Simulation summary

intermetallic La3Au4In7 (C2/m)
functional: DFT-r2SCAN
shear modulus: 35 GPa
E: 92 GPa

intermetallic Nd2Hg7 (P-3m1)
functional: DFT-r2SCAN
shear modulus: 9 GPa
E: 26 GPa

LaHfSbO6 (P312)
functional: DFT-r2SCAN
shear modulus: 57 GPa
E: 151 GPa

ZrNbRh6 (P63/mmc)
functional: DFT-r2SCAN
shear modulus: 129 GPa
E: 330 GPa

Y5Sb3 (P63/mcm)
functional: r²SCAN+rVV10
shear modulus: 43 GPa
E: 108 GPa

nickel indium gallium antimonide (NiIn8Ga7Sb16) (Fmm2)
functional: r²SCAN+rVV10
shear modulus: 22 GPa
E: 59 GPa

silver germanide (Ag4Ge) (I4/m)
functional: DFT-r2SCAN
shear modulus: 14 GPa
E: 41 GPa

Sr2SeS (R-3m)
functional: DFT-r2SCAN
shear modulus: 32 GPa
E: 79 GPa

Gd(SeO3)Cl (Pnma)
functional: DFT-r2SCAN
shear modulus: 19 GPa
E: 50 GPa

zirconium osmium oxide (Zr15OsO32) (P1)
functional: DFT-r2SCAN
shear modulus: 90 GPa
E: 236 GPa

intermetallic CePdSn (P-62m)
functional: DFT-r2SCAN
shear modulus: 42 GPa
E: 110 GPa

Mg2Al2Te2S3 (P-3m1)
functional: r²SCAN+rVV10
shear modulus: 22 GPa
E: 54 GPa

intermetallic NaBaSn (Imm2)
functional: r²SCAN+rVV10
shear modulus: 15 GPa
E: 37 GPa

aluminium arsenide
functional: r²SCAN+rVV10
shear modulus: 45 GPa
E: 112 GPa
experiment: shear modulus 42.4 GPa, Young's modulus 116 GPa

lanthanum nickel silicide (LaNi2Si) (R-3m)
functional: DFT-r2SCAN
shear modulus: 29 GPa
E: 80 GPa

La18Mn8AlSb36 (C2)
functional: DFT-r2SCAN
shear modulus: 28 GPa
E: 72 GPa

LaIn5 (Immm)
functional: DFT-r2SCAN
shear modulus: 23 GPa
E: 59 GPa

Zr4Cu3As8 (P-42m)
functional: DFT-r2SCAN
shear modulus: 58 GPa
E: 149 GPa

intermetallic Er4PdHg (F-43m)
functional: r²SCAN+rVV10
shear modulus: 32 GPa
E: 83 GPa

ZrMn4Al8 (I4/mmm)
functional: DFT-r2SCAN
shear modulus: 82 GPa
E: 197 GPa

Cs6OBr4 (R-3c)
functional: DFT-r2SCAN
shear modulus: 7 GPa
E: 17 GPa

lutetium tungsten oxide (Lu2WO6) (P2/c)
functional: r²SCAN+rVV10
shear modulus: 88 GPa
E: 227 GPa

MgHf5N6 (C2/m)
functional: DFT-r2SCAN
shear modulus: 180 GPa
E: 440 GPa

Ca12(SeO)(O2)5F12 (P1)
functional: DFT-r2SCAN
shear modulus: 36 GPa
E: 94 GPa

FeNi8 (C2/m)
functional: DFT-r2SCAN
shear modulus: 106 GPa
E: 273 GPa

manganese(II) antimonate (P-31m)
functional: DFT-r2SCAN
shear modulus: 59 GPa
E: 155 GPa

PdSbTe (P2_13)
functional: DFT-r2SCAN
shear modulus: 36 GPa
E: 95 GPa

lead copper fluoride (PbCuF6) (P-1)
functional: r²SCAN+rVV10
shear modulus: 23 GPa
E: 56 GPa

ZrSi2 (Cmcm)
functional: DFT-r2SCAN
shear modulus: 101 GPa
E: 240 GPa
experiment: Young's modulus 262.82 GPa (293 K)

Sr3GeO (Pnma)
functional: r²SCAN+rVV10
shear modulus: 37 GPa
E: 89 GPa

Sc4BS3 (Cmmm)
functional: DFT-r2SCAN
shear modulus: 75 GPa
E: 182 GPa

intermetallic Ho6TlGa2 (Immm)
functional: DFT-r2SCAN
shear modulus: 39 GPa
E: 96 GPa